Simulation summary

fluorosilicate glass (SiOF) with 7% F (modelled as Si36F8O68), reaction Si-F + H2 → Si-H + HF of one molecule with one Si-F bond, at one 1.58 Å bond picked as typical, with the attacked Si bonded to F at 1.58, O at 1.60, O at 1.61 and O at 1.61 Å, and the leaving F to 1 Si, with the molecule beside it, before it reacts
functional: r²SCAN+rVV10
remark: the glass is a bond-switching model
Si–F distance for the scissile bond (attacked to departing atom): 1.58 Å
Si–H distance (attacked atom to the molecule's attacking atom): 3.62 Å
distance between the molecule's attacking and transferred hydrogen atoms: 0.75 Å
leaving F–transferred H separation: 3.10 Å